First-principles data

interstitial hydrogen near the interface between amorphous HfO2 and the underlying amorphous In2O3, on the a-HfO2 side, 3.4 Å from interface 1, bonds: 1 O at charge +1, 2 Hf at charge -1 / TASK (remark: one site in one model; one charge is only metastable; its depth differs with its charge; the same calculation in HSE06 missed its lab check) / (+1/0) charge transition level above the VBM of amorphous In2O3 5.35 eV
the reaction Si3H8* → SiH3SiH2SiH2* + H* on Si-terminated PtSi(011) (axes b < a < c) precovered with 3.8 CH2CHCH2 per nm², 1.58 nm² cell / rev-vdW-DF2 (remark: this method missed its lab check on clean surfaces' barriers; the saddle has no imaginary mode on a rigid slab; it binds differently on the clean surface) / transition-state destabilization relative to the clean surface, both energies referenced to the gas (positive = less stable) 0.45 eV